O vacancy capturing one H in amorphous Ga-Zn-O (Ga:Zn = 1:2), mean over sites by DD-PBE0 (remark: a learned potential made the glass; not checked against measurements) => reaction energy per H atom for vacancy filling by H2 gas (negative if favourable), vacancy charge 0 empty and +1 filled, EF at the conduction band minimum 0.39 eV, reaction energy per H atom for vacancy filling by H2 gas (negative if favourable), vacancy charge +2 empty and +1 filled, EF at the conduction band minimum -1.66 eV
an O vacancy holding one H in amorphous In2O3, mean over 5 sites with 3 In around the site by HSE06 hybrid DFT (remark: a learned potential made the glass; not checked against measurements) => reaction energy per H atom for vacancy filling by H2 gas (negative if favourable), vacancy charge 0 empty and +1 filled, EF at the conduction band minimum -0.74 eV
doubly H-occupied O vacancy in amorphous indium gallium zinc oxide (In:Ga:Zn = 2:1:1), mean over sites by r2SCAN meta-GGA (remark: a learned potential made the glass; not checked against measurements) => reaction energy per H atom for vacancy filling by H2 gas (negative if favourable), vacancy charge 0 empty and 0 filled, EF at the conduction band minimum 0.21 eV, reaction energy per H atom for vacancy filling by H2 gas (negative if favourable), vacancy charge +2 empty and 0 filled, EF at the conduction band minimum 0.36 eV
O vacancy with two H inside, in amorphous GaZnO (cation ratio Ga:Zn = 1:1), mean over sites by r2SCAN meta-GGA (remark: a learned potential made the glass; not checked against measurements) => reaction energy per H atom for vacancy filling by H2 gas (negative if favourable), vacancy charge 0 empty and 0 filled, EF at the conduction band minimum 0.05 eV, reaction energy per H atom for vacancy filling by H2 gas (negative if favourable), vacancy charge +2 empty and 0 filled, EF at the conduction band minimum -0.32 eV